DFT results

Compound, Space group, System, Functional, Remark, Energy of formation [eV]
double perovskite La₂MnNiO₆, No. 14, "point defect V_O⁰ (site 1 of 3), 40 atoms per supercell, pure elements as reference", DFT-HSE06, -, 3.66
Sc3Pd4Ag, R-3m, "neutral Sc vacancy (14-fold site), 32-atom cell, from the pure elements", MACE-MPA-0 (machine-learned potential), -, 2.37
Hf3V8Mo, Cm, "neutral Hf vacancy (next to 3 Hf, 1 Mo and 12 V), 36-atom cell, from the pure elements", DFT-PBEsol, doubtful: it relaxed to a cell whose proportions differ from the given one's by over 8%, 4.37
PtS2, Fd-3m, "neutral S vacancy, 24-atom cell, S-rich", DFT-PBEsol, -, 2.02
hexagonal B₆ScV₂, No. 191, "point defect Vac_V⁰, 27 atoms per supercell, pure elements as reference", DFT-HSE06, doubtful: it includes the strain energy of another functional's geometry, 3.95
CrSi2-type Ge₂Nb, -, "point defect Nb_Ge⁰, 27-atom supercell, Ge-rich conditions", DFT-HSE06, doubtful: it includes the strain energy of another functional's geometry, 2.50
rhombohedral C₄HfTa₄V, No. 166, "neutral vanadium antisite on the Hf site, 40 atoms per supercell, pure elements as reference", r2SCAN+D3(BJ)-ATM+SOC, doubtful: it includes the strain energy of another functional's geometry, 1.60
Mg2AuAg, P4/mmm, "neutral Au vacancy, 32-atom cell, from the pure elements", PET-OMat-S (machine-learned potential), -, 1.43